Computed values

LaHCl2 (space group R3m), sheet, 3 layers by r2SCAN+D3(BJ)-ATM+SOC (remark: doubtful) → ionization energy 7.9 eV
tetragonal TiAgAl2 (space group I-4m2), (100)-oriented surface, 7.8 Å thick film by DFT-HSE06 → average DOS within approximately ±0.2 eV of the Fermi level 0.651 states/eV per atom
HfS3 (space group P21/m), Zr substituting for Hf, 1 in 12 by rVV10 → substitution energy -0.2 eV
rhombohedral SnSi3C (space group R3m) by DFT-PBEsol → formation energy 0.5 eV/atom
WSO2 (space group P4/mmm) by PET-OMAD-S (machine-learned potential) → G_VRH 95.12 GPa, VRH Young's modulus 242.0 GPa, Poisson's ratio from the Hill-averaged bulk and shear moduli 0.272, longitudinal wave velocity of the polycrystalline aggregate 7.058 km/s, polycrystalline transverse sound velocity 3.951 km/s, Debye temperature derived from elastic moduli 510.3 K
Na2CdTiO4 (space group I-4) by MACE-MPA-0 (machine-learned potential) → volume per atom 16 Å^3/atom
LaRhSi (space group P213), Sn substituting for Si, 1 in 8 by DFT-PBEsol → average DOS within approximately ±0.4 eV of the Fermi level 0.482 states/eV per atom
trigonal TaNbW2S8 (space group P3m1), neutral vacant W site (Va_W) (site 1 of 2), cell size N_atoms = 36 by DFT-r2SCAN → average DOS within approximately ±0.4 eV of the Fermi level 0.380 states/eV per atom
KZnP, (11-20) film, about 10 Å thick (on the ordered crystal's own axes), with Rb for the outermost K by DFT-PBEsol → ionization energy 3.4 eV
PtSbSe (space group Pmn21), (010) surface, 5.2 Å film by r2SCAN+SOC (remark: doubtful) → average DOS within approximately ±0.2 eV of the Fermi level 0.500 states/eV per atom
monoclinic Cd2Hg3STe4 (space group Cm) by DFT-PBEsol → volume per atom 32 Å^3/atom
cubic Cr3Co (space group Pm-3n), neutral vacant Cr site (Va_Cr), 32-atom host supercell, Cr-rich regime by SOGGA11 (remark: doubtful: it includes the strain energy of another functional's geometry) → ΔE_f 1.6 eV
rhombohedral InSb2Te4 (space group R-3m), isolated sheet, 1 layer thick by HSE06+D3(BJ) → calculated band gap 0.0 eV
tetragonal Hf2VZn (space group P4/mmm) by PBEsol+DMFT → maximum long-time d-shell magnetic moment in the paramagnetic phase 1.407 Bohr magnetons, highest instantaneous on-site magnetic moment of the d electrons 2.274 Bohr magnetons
orthorhombic Ca3Ag2Zn (space group Cmmm), (100)-oriented surface, 10.2 Å thick film by rev-vdW-DF2 → calculated band gap 0.0 eV
tetragonal BaRuIrAs2 (space group I-4m2), (100)-oriented surface, 4.1 Å thick film by DFT-PBEsol → vacuum work function 4.3 eV